First-principles data

## ScInGa2Al2N6 (Cm), +1% biaxial strain in the (100) plane
MACE-MPA-0 (machine-learned potential) results
strain energy per atom: 1.992 meV/atom
direction-averaged in-plane stress σip (positive for tension): 2.533 GPa